DFT results

DD-PBE0 on HSE06 geometries run on beta-Si3N4, P atom occupying a Si lattice site neighboring a B atom occupying a Si lattice site, charge +1, spin 1/2, about C1 symmetry, nucleus: P with 4 N at 1.65 to 1.67 Å, part of the defect, 4.1 Å from the atom with the most spin (remark: the isotropic part lacks core polarization) finished: isotropic ³¹P hyperfine coupling constant = -4.09 MHz, ³¹P anisotropic hyperfine coupling constant b (A∥ = a + 2b) = 0.36 MHz
HSE06 hybrid DFT run on 3C-GaP, P monovacancy neighboring a Ga monovacancy, charge +1, spin 1/2, about Cs symmetry, nucleus: P with 3 Ga at 2.35 Å, with the most spin (remark: the isotropic part lacks core polarization) finished: isotropic ³¹P hyperfine coupling constant = 462 MHz, ³¹P anisotropic hyperfine coupling constant b (A∥ = a + 2b) = 202 MHz
HSE06 hybrid DFT run on zinc-blende GaAs (F-43m), P on Ga's site, charge +1, spin 1/2, about C3v symmetry, nucleus: P with 4 As at 2.42 to 2.46 Å, part of the defect, 2.46 Å from the atom with the most spin (remark: the isotropic part lacks core polarization) finished: isotropic ³¹P hyperfine coupling constant = 2914 MHz, ³¹P anisotropic hyperfine coupling constant b (A∥ = a + 2b) = 11.8 MHz
DD-PBE0 on HSE06 geometries run on α-quartz SiO2 (P3221), P on Si's site, charge 0, spin 1/2, about C2 symmetry, nucleus: P with 4 O at 1.59 to 1.67 Å, part of the defect and with the most spin (remark: this charge is never the stable one; the isotropic part lacks core polarization) finished: isotropic ³¹P hyperfine coupling constant = 3209 MHz, ³¹P anisotropic hyperfine coupling constant b (A∥ = a + 2b) = 146 MHz
DD-PBE0 on HSE06 geometries run on zinc-blende InP, O atom occupying a P lattice site, charge 0, spin 1/2, about Td symmetry, nucleus: P with 4 In at 2.56 Å, 7.23 Å from the atom with the most spin, mean of 12 alike, the higher in isotropic coupling's size of 2 such (remark: the isotropic part lacks core polarization) finished: isotropic ³¹P hyperfine coupling constant = 3.72 MHz, ³¹P anisotropic hyperfine coupling constant b (A∥ = a + 2b) = 0.47 MHz
PBEsol on HSE06 geometries run on wurtzite ZnO (P63mc), P atom occupying an O lattice site, charge 0, spin 1/2, about C1 symmetry, nucleus: P with 4 Zn at 2.26 to 2.29 Å, part of the defect and with the most spin (remark: the isotropic part lacks core polarization; in a test radical the isotropic part was over 25% off the all-electron value) finished: isotropic ³¹P hyperfine coupling constant = 73.1 MHz, ³¹P anisotropic hyperfine coupling constant b (A∥ = a + 2b) = 173 MHz
HSE06 hybrid DFT run on zinc-blende SiGe (F-43m), P on Ge's site next to a vacancy of Si, an ordered alloy, charge -2, spin 1/2, about Cs symmetry, nucleus: P with 3 Si at 2.30 Å, part of the defect, 3.66 Å from the atom with the most spin (remark: the isotropic part lacks core polarization) finished: isotropic ³¹P hyperfine coupling constant = -8.91 MHz, ³¹P anisotropic hyperfine coupling constant b (A∥ = a + 2b) = -0.49 MHz